[r²SCAN] a-GaZnO (Ga:Zn = 1:2), O atom (bonded to 1 Ga and 2 Zn at 1.81 to 1.95 Å) (the lower in coupling of 2 such), melt-quench model no. 1, without defects (remark: such values missed their lab check; a learned potential made the glass; the sign means little, as η is near 1): ¹⁷O QCC (C_Q) = 4.07 MHz, quadrupolar asymmetry parameter ηQ = 0.93